- bare β-Si3N4(0001), surface Si atom (bonded to 3 N, and to N of the adsorbate; 0.2 Å below the adsorbate-free surface's top heavy atom; one of 2 alike) beside intact adsorbed HfCp(NMe2)3, coverage 0.67 per nm²: PBEsol ΔSCF on r²SCAN+rVV10 geometries (remark: its lab check passed, but had no case like this; the surface is metastable, as it has a lower form; partly dissociated, with a bond stretched by over 18%; at best metastable, as a reacted form is lower) core-level Si 2p3/2 binding energy (from the vacuum level of the adsorbate-free surface, calibrated to one measured line) 106.87 eV, core-level Si 2p3/2 binding-energy shift (relative to the substrate's own line) 0.14 eV